Computed values

## amorphous SiO2 with 4.1 OH per nm², band of the antisymmetric Si-C stretch of CH3 bonded to Si (mixed with the skeletal bend at Si bonded to two C and two O; rock of CH3 bonded to Si; one mode per cell) at the reacting site after the step O-H* + O-SiMe2(NMe2)* → (O)2SiMe2* + HNMe2 (earlier: SiMe2(NMe2)2 binds at O-H and loses NMe2 as HNMe2), 1.5 nm² cell
r²SCAN+rVV10 results
remark: one small patch, and a learned potential made the glass; the product may have lower forms
bond length averaged over the stretching bonds: 1.843 Å
k∥ (Cartesian, interatomic, along the bond): 16.4 eV/Å²
contribution of the assigned motion to the band: 43 %